Calculated properties

Q: What does r2SCAN give for AuAg3 (Cmcm)?
A: The lattice constant a is 5.805 Å, the lattice constant b is 10.06 Å, the lattice constant c is 4.773 Å, the density is 12.41 g/cm³, the mean distance to the nearest neighbour is 2.895 Å and the shortest distance between two atoms is 2.894 Å.

Task: estimate the r2SCAN result for a Bi-on-Ni substitution in beta-nickel monoaluminide (1 out of 16).
Answer: lattice constant a 2.916 Å, mean distance from the doped site to its 8 nearest neighbours 2.736 Å and change in volume per atom 5.696 %

Task: estimate the r2SCAN result for Co2Pd2Ni3 (R3m).
Answer: lattice constant a 2.583 Å, lattice constant c 43.88 Å, density 9.961 g/cm³, mean distance to the nearest neighbour 2.501 Å and shortest distance between two atoms 2.457 Å

Task: estimate the r2SCAN result for a Ni-on-Cu substitution in SrAu2Cu (R-3m) (1 out of 8).
Answer: lattice constant a 4.443 Å, lattice constant c 15.88 Å, mean distance from the doped site to its 6 nearest neighbours 2.620 Å and change in volume per atom -0.224 %

Task: estimate the r2SCAN result for Hf substituting for V in A15 V3Pt (Pm-3n) (4.17% Hf).
Answer: lattice constant a 4.812 Å, mean distance from the doped site to its 14 nearest neighbours 2.852 Å and change in volume per atom 1.809 %

Q: What does HSE06 give for an In-on-Tl substitution in Cs2TlSb (P21/m) (x_In = 25%)?
A: The lattice constant a is 7.878 Å, the lattice constant b is 4.761 Å, the lattice constant c is 11.31 Å, the mean distance from the doped site to its 2 nearest neighbours is 2.937 Å and the change in volume per atom is -0.302 %.

Q: What does HSE06 give for LuSi2NbO8 (I-4)?
A: The lattice constant a is 4.703 Å and the lattice constant c is 10.57 Å.

Q: What does r2SCAN+rVV10 give for a Sc-on-Mo substitution (site 2 of 3) in TaMo3Se6Te2 (P3m1) (1 out of 9)?
A: The lattice constant a is 3.443 Å, the lattice constant c is 26.36 Å, the mean distance from the doped site to its 6 nearest neighbours is 2.678 Å and the change in volume per atom is 1.638 %.